DFT results

NaCuBr2 (space group R-3m) by r2SCAN => electron band mass 0.27 m_e